First-principles data

compound; system; theory; remark; initial-state O 1s binding energy relative to the average for oxygen in the defect-free film [eV]; initial-state contribution to the O 1s binding energy shift, referenced to the same atom with no defect present [eV]
a-InZnO (In:Zn = 2:1); "O atom (bonded to 2 In and 1 Zn; 3.94 Å from the defect) at interstitial H (charge +1; as a hydroxyl; nearest metals In at 2.7 Å, In at 2.8 Å, Zn at 2.8 Å, In at 2.9 Å and In at 3.1 Å)"; r²SCAN; "not checked against measurements; a learned potential made the glass; without the cell's charged background, about 0.2 eV higher per unit of positive charge; with the core hole its sign may differ"; -0.05; -0.07